PET-OMAD-S (machine-learned potential) run on w-boron nitride (P63mc), under +1.12% shear between [1-100] and [11-20] finished: lowest ω_opt(Γ) (< 0 if imaginary) = 444.2 cm-1